Calculated properties

Task: estimate the G0W0+BSE result for tetragonal Sn3GeO8 (P-4m2) (under biaxial strain of +1% in the (110) plane).
Answer: n(589 nm) with excitonic effects 1.981

Task: estimate the rSCAN result for cubic MgPt6Pd (Fm-3m) (remark: doubtful).
Answer: average DOS within approximately ±0.2 eV of the Fermi level 0.980 states/eV per atom

Q: What does PBEsol give for rhombohedral SiGe7 (R3)?
A: The average DOS within approximately ±0.2 eV of the Fermi level is 0.237 states/eV per atom.

Task: estimate the PBEsol result for CaRh3Ga2 (P6/mmm).
Answer: ρ(300 K) 20.9 micro-ohm cm

Q: What does rev-vdW-DF2 give for t-HfO2 (under biaxial strain of -2.4% in the (100) plane)?
A: The energy relative to the unstrained structure is 13.95 meV/atom and the mean in-plane stress (negative in compression) is -8.331 GPa.

Q: What does PBEsol give for monoclinic AlGa3N3Sb (Cm) (remark: without LO-TO splitting)?
A: The highest optical phonon frequency at Γ is 860 cm⁻¹.

Q: What does HISS give for Ca2Si (Fm-3m)?
A: The lowest zone-center optical phonon frequency (negative if imaginary) is 197.8 cm⁻¹.

Task: estimate the PET-MAD-S 1.6 (machine-learned potential) result for tetragonal Hf4RhGa (P4/mmm).
Answer: lowest zone-center optical phonon frequency (negative if imaginary) 59.52 cm⁻¹